Calculated properties

According to r2SCAN, Mn2Fe3Ga3 [Cm] has a modulus of rigidity (G) of 48 GPa and a Young's modulus of 127 GPa.
According to r2SCAN+rVV10, Ba3LaS4 [P2/c, No. 13] has a formation enthalpy of -2.42 eV atom⁻¹.
At the r2SCAN level, LaCoIn4 [Cmcm] shows a mass density of 7.88 g/cm^3, an energy above the lowest-energy combination of other phases of 39 meV per atom, a cohesive energy per atom of 3.41 eV atom⁻¹ and a Fermi-level density of states of 0.40 per eV per atom.
According to r2SCAN, NdBi2O4Cl [P4/mmm] has a formation enthalpy of -2.17 eV atom⁻¹.
At the r2SCAN+rVV10 level, the (111) surface of Ag2PbHgSe3S [Cm] shows a surface energy σ of 0.39 J/m^2.
At the r2SCAN+rVV10 level, Dy2SeS [R3m] shows a formation enthalpy of -2.21 eV atom⁻¹.
At the r2SCAN+rVV10 level, Y5Hf3N8 [R-3m] shows a bulk modulus B of 213 GPa.
At the r2SCAN+rVV10 level, ErAgSn [P63mc, No. 186] (element: Sn) shows a range of ¹¹⁹Sn Mössbauer isomer shifts across sites of 0.00 mm/s and a quadrupolar splitting (QS) of tin-119 of 0.48 mm/s.